r²SCAN run on Sc3Pd2CuIn3 (space group P-62m, hexagonal) finished: unscreened plasma energy of free electrons = 3.43 eV, least unscreened plasma energy over polarisations = 2.31 eV, lowest plasmon = 12.02 eV, plasmonic quality −ε1/ε2 at 633 nm = 0.14, sunlight absorbed by an opaque piece = 42 %, daylight through a 10 nm film = 25 %
r²SCAN run on Ni3Te4Se2 (space group C2/m) finished: unscreened plasma energy of free electrons = 3.78 eV, least unscreened plasma energy over polarisations = 3.15 eV, lowest plasmon = 18.94 eV, plasmonic quality −ε1/ε2 at 633 nm = 0.39, sunlight absorbed by an opaque piece = 37 %, daylight through a 10 nm film = 23 %
r²SCAN run on TiNb2Ga (space group P4/mmm, tetragonal) finished: unscreened plasma energy of free electrons = 4.60 eV, least unscreened plasma energy over polarisations = 3.64 eV, lowest plasmon = 18.80 eV, sunlight absorbed by an opaque piece = 38 %, daylight through a 10 nm film = 17 %, width of hyperbolic range = 0.00 eV
r²SCAN run on Ta4Nb3Pd (space group P4/mmm) finished: unscreened plasma energy of free electrons = 5.75 eV, least unscreened plasma energy over polarisations = 4.59 eV, lowest plasmon = 13.65 eV, plasmonic quality −ε1/ε2 at 633 nm = 0.43, sunlight absorbed by an opaque piece = 33 %, daylight through a 10 nm film = 23 %
r²SCAN run on PdSe (space group P63/mmc, hexagonal) finished: unscreened plasma energy of free electrons = 4.93 eV, least unscreened plasma energy over polarisations = 4.27 eV, lowest plasmon = 10.79 eV, plasmonic quality −ε1/ε2 at 633 nm = 1.3, sunlight absorbed by an opaque piece = 25 %, daylight through a 10 nm film = 40 %
r²SCAN run on Zr3IrPt2Al3 (space group P-62m, hexagonal) finished: unscreened plasma energy of free electrons = 3.11 eV, least unscreened plasma energy over polarisations = 2.43 eV, lowest plasmon = 16.97 eV, sunlight absorbed by an opaque piece = 44 %, daylight through a 10 nm film = 25 %, width of hyperbolic range = 0.00 eV
r²SCAN run on CaLaMg2Ag4 (space group R-3m, rhombohedral) finished: unscreened plasma energy of free electrons = 4.05 eV, least unscreened plasma energy over polarisations = 3.84 eV, lowest plasmon = 10.72 eV, plasmonic quality −ε1/ε2 at 633 nm = 1.2, sunlight absorbed by an opaque piece = 28 %, daylight through a 10 nm film = 43 %
r²SCAN run on ZrRhCu2 (space group I-4m2, tetragonal) finished: unscreened plasma energy of free electrons = 4.24 eV, least unscreened plasma energy over polarisations = 4.18 eV, lowest plasmon = 13.84 eV, sunlight absorbed by an opaque piece = 46 %, daylight through a 10 nm film = 15 %, width of hyperbolic range = 0.00 eV
r²SCAN run on Zn4As2P (space group Fd-3m, cubic) finished: unscreened plasma energy of free electrons = 3.12 eV, lowest plasmon = 15.66 eV, sunlight absorbed by an opaque piece = 60 %, daylight through a 10 nm film = 52 %, mean interband ε2 from 800 to 2500 nm = 13
r²SCAN run on La4Ge5Si2 (space group P2/m, monoclinic) finished: unscreened plasma energy of free electrons = 3.20 eV, least unscreened plasma energy over polarisations = 2.60 eV, lowest plasmon = 13.66 eV, plasmonic quality −ε1/ε2 at 633 nm = 0.20, sunlight absorbed by an opaque piece = 43 %, daylight through a 10 nm film = 27 %
r²SCAN run on SrIrAl2 (space group R-3m, rhombohedral) finished: unscreened plasma energy of free electrons = 4.64 eV, least unscreened plasma energy over polarisations = 1.08 eV, lowest plasmon = 3.81 eV, interband onset = 0.59 eV, width of clear window above plasmon = 0.00 eV, plasmonic quality −ε1/ε2 at 633 nm = 0.47
r²SCAN run on Ag2Au8Sn (space group C2/m, monoclinic) finished: unscreened plasma energy of free electrons = 6.32 eV, least unscreened plasma energy over polarisations = 5.85 eV, plasmonic quality −ε1/ε2 at 633 nm = 2.0, sunlight absorbed by an opaque piece = 22 %, daylight through a 10 nm film = 40 %, width of hyperbolic range = 0.00 eV
r2SCAN+rVV10 run on Sr6P2ON (space group C2/m, monoclinic) finished: unscreened plasma energy of free electrons = 2.62 eV, least unscreened plasma energy over polarisations = 2.50 eV, lowest plasmon = 1.28 eV, width of clear window above plasmon = 0.00 eV, sunlight absorbed by an opaque piece = 74 %, daylight through a 10 nm film = 89 %
r²SCAN run on BaAg2In (space group R-3m, rhombohedral) finished: unscreened plasma energy of free electrons = 4.78 eV, least unscreened plasma energy over polarisations = 2.19 eV, lowest plasmon = 7.79 eV, plasmonic quality −ε1/ε2 at 633 nm = 0.76, sunlight absorbed by an opaque piece = 38 %, daylight through a 10 nm film = 51 %
r²SCAN run on CaPdAu4 (space group F-43m, cubic) finished: unscreened plasma energy of free electrons = 4.69 eV, interband onset = 0.58 eV, plasmonic quality −ε1/ε2 at 633 nm = 0.74, sunlight absorbed by an opaque piece = 35 %, daylight through a 10 nm film = 33 %, mean interband ε2 from 800 to 2500 nm = 39
r2SCAN+rVV10 run on BaSnSe2F (space group P4/nmm, tetragonal) finished: unscreened plasma energy of free electrons = 2.75 eV, least unscreened plasma energy over polarisations = 0.07 eV, lowest plasmon = 1.05 eV, interband onset = 0.69 eV, width of clear window above plasmon = 0.00 eV, sunlight absorbed by an opaque piece = 67 %